At the r²SCAN level, orthorhombic TaRuB [Pbam, no. 55] shows a bulk modulus B of 306 GPa.

At the r²SCAN level, hexagonal Hf3Ru3GeSi2 [P-62m, no. 189] shows an intraband plasma frequency of 4.07 eV, a root-mean-square Fermi velocity of 5.22 ×10⁵ m/s, an interconnect figure of merit ρλ of 16.1 ×10⁻¹⁶ Ω m², a minimum unscreened plasma frequency of 2.18 eV, a maximum plasma energy ħω_p of 6.33 eV and a figure of merit ρλ along the optimal transport axis of 7.13 ×10⁻¹⁶ Ω m².

At the r²SCAN level, RbCeRuH6 [F-43m] shows a main component V_zz of the EFG tensor at Rb of 0.00 ×10²¹ V/m², a main component V_zz of the EFG tensor at Ce of 0.00 ×10²¹ V/m², a main component V_zz of the EFG tensor at Ru of 0.00 ×10²¹ V/m², a main component V_zz of the EFG tensor at H of 0.84 ×10²¹ V/m², an EFG asymmetry (H) of 0.04 and an abs(C_Q) for H of 0.058 MHz.

According to r²SCAN, rhombohedral RhIrPd2 [R3m, no. 160] has a ΔE_f of 0.1 eV per atom.

At the r2SCAN+U level, triclinic Ba6Co5O15 [P1, no. 1] shows a hole effective mass m_h* at 23° from the b* axis of 3.0 m0, a hole mass 14° off [111] of 7.1 m0 and a hole mass 10° off [10−1] of 13 m0.

At the HSE level, monoclinic Rb2K2IrO4 [C2/m, no. 12] shows a calculated E_g^dir of 2.41 eV.

According to r²SCAN, monoclinic Ca2GaRuO6 [P2_1/c, no. 14] has a C44 of 109 GPa, a C55 of 92.2 GPa, a C66 of 81.6 GPa, a C15 of -5.5 GPa, a C25 of -3.4 GPa and a C35 of 5.9 GPa.

According to r2SCAN+rVV10, orthorhombic K3AgTe4 [Immm, no. 71] has an interband part of Im ε(ω) at a photon energy of 3 eV of 1.0 and an interband part of Im ε(ω) at a photon energy of 5 eV of 5.4.